Computed values

B1 indium(III) nitride (under an applied pressure of 3 GPa) was studied in TPSS, where its density of states within about 0.2 eV of the Fermi level equals 0.009 states/eV per atom.

α-Zr in P63/mmc was studied in r2SCAN, where its density of states within about 0.2 eV of the Fermi level equals 0.884 states/eV per atom and its mean Fermi velocity equals 3.715 10⁵ m/s.

CoTi in Pm-3m, no. 221 (under an applied pressure of 6 GPa) was studied in PBE, where its density of states within about 0.2 eV of the Fermi level equals 1.354 states/eV per atom.

L12 PtCu3 was studied in rVV10, where its density of states within about 0.2 eV of the Fermi level equals 0.444 states/eV per atom.

In experiments on Ti (P63/mmc), the shear modulus is 44.8 GPa (polycrystal, 298 K) and the Young's modulus is 103 GPa (in compression). Ti (titanium) in Fm-3m, no. 225 was studied in BLYP, where its density of states within about 0.2 eV of the Fermi level equals 1.797 states/eV per atom, its mean Fermi velocity equals 3.363 10⁵ m/s, its shear modulus (Hill average) equals 32.52 GPa, its Young's modulus (Hill average) equals 88.65 GPa, its elastic constant C11 equals 128.4 GPa and its elastic constant C12 equals 97.86 GPa.

TiWNbC2 in R3m, no. 160 (lattice parameters set to TiWMoC2 values) was studied in SCAN, where its density of states within about 0.2 eV of the Fermi level equals 0.349 states/eV per atom.

HfWCSi in R3m (+1.6% biaxial strain in the (0001) plane, other dimensions held) was studied in PBEsol, where its density of states within about 0.2 eV of the Fermi level equals 0.368 states/eV per atom, its mean Fermi velocity equals 3.776 10⁵ m/s, its energy relative to the unstrained cell equals 9.268 meV/atom and its mean in-plane stress, positive in tension equals 6.512 GPa.

Zr2SeTe3 in P3m1, no. 156 was studied in LDA (remark: doubtful), where its density of states within about 0.2 eV of the Fermi level equals 0.338 states/eV per atom.